Calculated properties

GGA-PBE gives the (001) surface of SnS2 (Fd-3m) (5.3 Å film) a surface energy of 0.28 J/m2.
WC predicts that a (11-20)-oriented CaZn2P2 surface (P-3m1) (4.0 Å film) (remark: doubtful: it includes the strain energy of another functional's geometry) has a surface energy of 0.80 J/m2.
LDA gives the (100) surface of Hf3Si2 (P4/mbm) (10.5 Å film) (remark: doubtful: it includes the strain energy of another functional's geometry) a surface energy of 2.69 J/m2.
PET-OMat-S (machine-learned potential) predicts that a (11-20)-oriented MgBC surface (P-6m2) (7.1 Å film) has a surface energy of 1.40 J/m2.
revPBE gives a (001)-oriented HfTiO4 surface (P2/c) (7.7 Å film) (remark: doubtful: it includes the strain energy of another functional's geometry) a surface energy of 0.96 J/m2.
GGA-PBE gives a (11-20)-oriented AgAl surface (R-3m) (7.3 Å film) (remark: doubtful: it includes the strain energy of another functional's geometry) a surface energy of 0.75 J/m2.
PBE+D3(BJ) predicts that a (10-10)-oriented layered hexagonal AlN surface (14.3 Å film) (remark: doubtful: it includes the strain energy of another functional's geometry) has a surface energy of 2.32 J/m2.
PET-OMAD-S (machine-learned potential) gives a (110)-oriented OsRuAl4 surface (C2/m) (11.8 Å film) a surface energy of 2.34 J/m2.
GGA-PBE predicts that a (11-20)-oriented W2GeSi surface (P-6m2) (6.3 Å film) (remark: doubtful: it includes the strain energy of another functional's geometry) has a surface energy of 1.65 J/m2.
vdW-DF-cx gives a (11-20)-oriented wurtzite InP surface (P6_3mc) (8.4 Å film) (remark: doubtful: it includes the strain energy of another functional's geometry) a surface energy of 0.70 J/m2. As measured, InP (F-43m) has a surface energy of 0.86 J/m² ((110) face, fracture surface energy).
PET-OMat-S (machine-learned potential) gives a (100)-oriented CoFe surface (Cmmm) (4.2 Å film) a surface energy of 2.69 J/m2.
EAM (force field) gives a (100)-oriented D023 ZrAl3 surface (I4/mmm) (4.0 Å film) a surface energy of 1.09 J/m2.